Calculated properties

RhPtAg (P2/m, #10), superlattice with 1/1 periodicity; DFT-r2SCAN; density of states N(E) averaged over approximately E_F ± 0.4 eV: 1.177 states/eV per atom; arithmetic mean of the Voigt and Reuss shear moduli: 70.58 GPa; Young's modulus (Voigt–Reuss–Hill average): 189.3 GPa; Poisson's ratio (Hill): 0.341; polycrystalline longitudinal elastic wave velocity v_l: 4.465 km/s; transverse sound velocity v_t of the polycrystalline aggregate: 2.192 km/s
NiPtAl4 (Pmmn, #59), superlattice with 2/2 periodicity; DFT-r2SCAN; avg. distance from Ni to its 8 NNs: 2.454 Å
ordered Mg0.5Cd0.5S (I-42d, #122); DFT-HSE06; atomic volume: 24 Å³ per atom
Ta3Ti3WIr5 (Cmmm), 2 + 2 superlattice; r²SCAN+SOC (remark: doubtful: it includes the strain energy of another functional's geometry); ΔH_f: -0.6 eV/atom